DFT results

When In2TaAsO8 (Cmmm) is calculated with HSE06, the bulk elastic modulus is 201 GPa.
We ran r2SCAN on AlCdAsTe (R3m, #160) and found that its bulk elastic modulus is 55 GPa.
We ran r2SCAN+D3(BJ) on NbIO4F2 (P1, #1) and found that its bulk elastic modulus is 26 GPa.
We ran MACE-MPA-0 (machine-learned potential) on ZnSc2Mg (P4mm, #99) and found that its bulk elastic modulus is 50 GPa.
When NiAsSe (Pmn21, #31) is calculated with HSE06, the bulk elastic modulus is 112 GPa.
When Pd2NbTa (P4mm, #99) is calculated with PBEsol, the bulk elastic modulus is 216 GPa.
When Ti3SiC (Pm-3m, #221) is calculated with PET-OMat-S (machine-learned potential), the bulk elastic modulus is 154 GPa.
When AuPtPd2 (P4/mmm, #123) is calculated with PBEsol, the bulk elastic modulus is 215 GPa.
We ran r2SCAN on In2ZnLa3 (P4/mmm, #123) and found that its bulk elastic modulus is 49 GPa.
We ran PBEsol on Mo6W (R-3m, #166) and found that its bulk elastic modulus is 286 GPa.
We ran PBEsol on LuAsS2 (Cm) and found that its bulk elastic modulus is 36 GPa.
When Cu2PtTi (Cmcm, #63) is calculated with PBEsol, the bulk elastic modulus is 188 GPa.
We ran PBEsol on Ga2ZnCuBa (I-4m2, #119) and found that its bulk elastic modulus is 59 GPa.
When BaAs2P (C2/m, #12) is calculated with PET-OMAD-S (machine-learned potential), the bulk elastic modulus is 40 GPa.
When Sc3TiN4 (Cmmm) is calculated with HSE06, the bulk elastic modulus is 240 GPa.
We ran HSE06 on LuHfN (P-6m2) and found that its bulk elastic modulus is 130 GPa.
When V2Nb3Ge (Cmmm, #65) is calculated with PET-MAD-S 1.6 (machine-learned potential), the bulk elastic modulus is 156 GPa.
When Mg4GeSe3S2 (Cm, #8) is calculated with PBEsol, the bulk elastic modulus is 69 GPa.
We ran PET-OMat-S (machine-learned potential) on PdOsP (F-43m, #216) and found that its bulk elastic modulus is 223 GPa.
When Pb6S5Se (P-3m1, #164) is calculated with MACE-MPA-0 (machine-learned potential), the bulk elastic modulus is 49 GPa.
When CuK4TlO2S (P4/mmm, #123) is calculated with MACE-MPA-0 (machine-learned potential), the bulk elastic modulus is 24 GPa.
We ran PBEsol on Ba2NF (R-3m, #166) and found that its bulk elastic modulus is 53 GPa.
When Al3NiNb2 (P63/mmc, #194) is calculated with HSE06, the bulk elastic modulus is 170 GPa.
When ScYRb2Se3S (Pm, #6) is calculated with SevenNet-0 (machine-learned potential), the bulk elastic modulus is 38 GPa.